Simulation summary

Pt3V(111) surface in Pm-3m, t_film = 4.5 Å; BLYP (remark: doubtful: it includes the strain energy of another functional's geometry); E_surf 1.07 J/m2
ordered Ta0.75Nb0.25SiC2 in I-4m2, neutral Vac_Ta defect (site 2 of 2), pure-element reservoirs, 32-atom supercell; GGA-PBE (remark: doubtful: it includes the strain energy of another functional's geometry); E_f 2.66 eV